Simulation summary

Ga2Al3P2As3 (Imm2), -3% biaxial strain in the (100) plane | PBE | a-axis lattice constant: 4.068 Å | unit-cell parameter b: 19.35 Å | cell parameter along the c axis: 5.473 Å | D_calc: 3.909 g cm⁻³ | avg. NN distance rNN: 2.380 Å | distance from arsenic to the closest atom in its first coordination shell: 2.424 Å
tetragonal WMoO6 (P4/mmm, tetragonal), at a pressure of 16 GPa | r2SCAN | a-axis lattice constant: 3.728 Å | cell parameter along the c axis: 7.456 Å | D_calc: 6.021 g cm⁻³ | avg. NN distance rNN: 1.862 Å | distance from molybdenum to the closest atom in its first coordination shell: 1.857 Å | longest Mo bond length in the first coordination shell: 1.864 Å
orthorhombic MnFeCr4O8 (Imm2, orthorhombic) | PBE+U | a-axis lattice constant: 6.091 Å | unit-cell parameter b: 6.106 Å | cell parameter along the c axis: 8.442 Å
tetragonal Ti3Pt3Ge2Si (I-4m2, tetragonal) | PBE | a-axis lattice constant: 4.213 Å | cell parameter along the c axis: 17.88 Å | D_calc: 9.441 g cm⁻³ | avg. NN distance rNN: 2.572 Å
rhombohedral La2CoNiSe6 (R-3, rhombohedral) | PBE | a-axis lattice constant: 7.244 Å | cell parameter along the c axis: 14.29 Å | D_calc: 6.667 g cm⁻³ | avg. NN distance rNN: 2.576 Å | distance from nickel to the closest atom in its first coordination shell: 2.506 Å | longest Ni bond length in the first coordination shell: 2.506 Å
CuAu-ordered GaAlN2 (P-4m2, tetragonal), -1% (110) biaxial strain | PBE | a-axis lattice constant: 3.168 Å | cell parameter along the c axis: 4.418 Å | D_calc: 4.671 g cm⁻³ | avg. NN distance rNN: 1.916 Å | distance from gallium to the closest atom in its first coordination shell: 1.962 Å | longest Ga bond length in the first coordination shell: 1.962 Å
tetragonal La2AuZn (P4/mmm, tetragonal) | PBE | a-axis lattice constant: 3.794 Å | cell parameter along the c axis: 7.469 Å | D_calc: 8.343 g cm⁻³ | avg. NN distance rNN: 3.268 Å | distance from zinc to the closest atom in its first coordination shell: 3.267 Å | longest Zn bond length in the first coordination shell: 3.267 Å
InAl2As3 (P3m1), -1% biaxial strain in the (0001) plane | r2SCAN | a-axis lattice constant: 4.071 Å | cell parameter along the c axis: 10.15 Å | D_calc: 4.487 g cm⁻³ | avg. NN distance rNN: 2.475 Å | distance from indium to the closest atom in its first coordination shell: 2.568 Å | longest In bond length in the first coordination shell: 2.635 Å
tetragonal Pt3Fe (P4/mmm, tetragonal), +3.6% (001) biaxial strain | PBE | a-axis lattice constant: 4.059 Å | cell parameter along the c axis: 3.703 Å | D_calc: 17.45 g cm⁻³ | avg. NN distance rNN: 2.747 Å | distance from platinum to the closest atom in its first coordination shell: 2.747 Å | longest Pt bond length in the first coordination shell: 2.870 Å; vs measured: unstrained Pt3Fe (isoferroplatinum, Pm-3m): density = 18.41 g/cm³ (calculated from X-ray cell)
AlN, +1.5% (0001) biaxial strain | r2SCAN | a-axis lattice constant: 3.153 Å | cell parameter along the c axis: 4.936 Å | D_calc: 3.203 g cm⁻³ | avg. NN distance rNN: 1.904 Å | distance from nitrogen to the closest atom in its first coordination shell: 1.904 Å | longest N bond length in the first coordination shell: 1.906 Å; vs measured: unstrained AlN (P63mc): density = 3.3 g/cm³ (ceramic, AlN > 97%); unstrained AlN (wurtzite, P63mc): a = 3.112, c = 4.982 Å
GaP, at a pressure of 4 GPa | PBE | a-axis lattice constant: 5.420 Å | D_calc: 4.201 g cm⁻³ | avg. NN distance rNN: 2.347 Å | mean distance between the phosphorus site and the 4 closest atoms: 2.347 Å; vs measured: GaP (cubic, F-43m) at ambient pressure: a = 5.447 Å (77 K); GaP (zincblende, F-43m) at ambient pressure: density = 4.13 g/cm³ (300 K)
rhombohedral Pb5S3Se2 (R-3m, rhombohedral) | PBEsol | a-axis lattice constant: 4.226 Å | cell parameter along the c axis: 51.74 Å | D_calc: 8.031 g cm⁻³ | avg. NN distance rNN: 2.979 Å | distance from selenium to the closest atom in its first coordination shell: 3.033 Å | longest Se bond length in the first coordination shell: 3.036 Å